KLaHf2O6 (space group Pmm2) by HSE06@PBE -> computed band gap 5.6 eV